Computed values

With DFT (r2SCAN), we obtain for Ca3N2 in C2/m a volume per atom of 16.8 Å3/atom. With DFT (r2SCAN), we obtain for the (111) CaPd₂Ga surface in Fm3̄m, #225 (remark: perhaps lowered by a distortion) a γ_surf of 0.76 J/m^2. Calculations on the (112̄3) ScW₃N₆ surface in P6₃/mcm, #193 with DFT (r2SCAN) yield a γ_surf of 1.30 J/m^2. With DFT (r2SCAN), we obtain for Y₄N₂Te₃ in C2/m, #12 a total magnetic moment per atom of 0.00 μB/atom. Calculations on Hf₁₃Mo₃N₁₆ in Pm3̄m, #221 with DFT (r2SCAN) yield a crystal density of 12.94 g/cm^3, a formation energy with respect to competing phases of 139 meV per atom, a crystal binding energy relative to isolated atoms of 7.09 eV atom⁻¹ and a DOS at the Fermi level of 0.26 per eV per atom. With DD-r²SCANH with spin-orbit coupling, we obtain for Ca₂YB₂N₄Cl in P3̄m1, #164 an offset of the lowest direct gap above the band gap computed with DD-r²SCANH of 0.00 eV. Calculations on SbAsSeS₂ in P2₁/c, #14 with r²SCAN+D4 yield a crystal density of 4.30 g/cm^3 and a formation energy with respect to competing phases of 16 meV per atom. With DFT (r2SCAN), we obtain for the (0001) ScZrNi₆ surface in P6̄m2, #187 a γ_surf of 2.12 J/m^2. Calculations on Mn₂Cu₂In₃ in Pnma, #62 with DFT (r2SCAN) (remark: the magnetic order is undecided) yield a maximum on-site magnetic moment of 3.79 μ_B, a saturation magnetization of 0.00 T, an abs(P(EF)) of 0.00 % and a ferromagnetic stabilization energy relative to the lowest competing magnetic order of -35 meV per magnetic atom. With r²SCAN+rVV10, we obtain for Mg₂₀Sb₁₃ in R3̄m, #166 a theoretical minimum vertical gap between the valence and conduction bands of 0.16 eV. Calculations on CaPd₉Hg₂ in I4/mmm, #139 with DFT (r2SCAN) yield a volume per atom of 16.4 Å3/atom. Calculations on BaAg2SiSe4 in I222 with hybrid DFT (HSE06) yield a theoretical minimum vertical gap between the valence and conduction bands of 1.44 eV.